Calculated properties

According to r²SCAN, iron on the vanadium site in CsCl-type VRu (1 in 16) has a maximum spin magnetic moment on a single atom of 3.206 μ_B. According to HSE, YFeF6(100) surface [C2/m] (13.1 Å film) has a maximum spin magnetic moment on a single atom of 4.359 μ_B. At the DFT-LDA level, rhodium on the strontium site in Sr2SnO4 [P4_2/ncm] (1 in 8) (remark: doubtful: differences from other cells or methods may come from unequal k-meshes, smearings or other settings) shows a maximum spin magnetic moment on a single atom of 0.511 μ_B. At the r²SCAN level, Rb2NaMnH6(11-20) surface [P-3m1] (8.9 Å film) (remark: doubtful: two programs disagree under PBEsol) shows a maximum spin magnetic moment on a single atom of 1.726 μ_B. At the GGA-PBEsol level, tantalum on the copper site in 2H delafossite CuAlO2 (25% Ta) (remark: doubtful: differences from other cells or methods may come from unequal k-meshes, smearings or other settings) shows a maximum spin magnetic moment on a single atom of 0.149 μ_B. At the PBEsol+SOC level, H2MnOCl2 [Pnma] shows a maximum spin magnetic moment on a single atom of 4.459 μ_B and a maximum absolute local orbital moment of 0.001 μ_B. According to r²SCAN, NpOS [P4/nmm] has a maximum spin magnetic moment on a single atom of 2.740 μ_B. At the PBEsol+SOC level, NaNdSe2(11-20) surface [R-3m] (4.2 Å film) shows a maximum spin magnetic moment on a single atom of 2.878 μ_B and a maximum absolute local orbital moment of 1.835 μ_B. At the r²SCAN level, a (010)-oriented slab of Cs4RuO4 (about 13 Å thick (on the ordered crystal's own axes), with S for the outermost O) (remark: doubtful: the cells may differ in a second way, such as a distortion that only some of them made, so their differences needn't come from the stated change) shows a maximum spin magnetic moment on a single atom of 1.347 μ_B. At the r²SCAN level, CaFeGe2O6(001) surface [C2/c] (7.8 Å film) shows a maximum spin magnetic moment on a single atom of 3.520 μ_B. According to HSE, Ba3IrO6 [C2/m] (remark: not the ground state) has a maximum spin magnetic moment on a single atom of 1.482 μ_B. According to HSE, LuFe4Cu3O12 [Im-3] (remark: doubtful) has a maximum spin magnetic moment on a single atom of 3.828 μ_B.